Computed values

According to B3LYP-D4/C-PCM with no outer waters, aqueous [MoO(NO3)(OH)2(H2O)2] (distorted octahedral, doublet, ligand bound by 1 O; ligand, in any protonation state: nitrate) has a r(Mo–O_lig) of 2.145 Å, a d(Mo–O_oxo) of 1.681 Å, a minimum Mo–OH bond distance of 1.915 Å, a longest Mo–OH bond length of 1.920 Å, a shortest Mo–OH2 bond length of 2.206 Å and a longest Mo–water bond distance of 2.356 Å.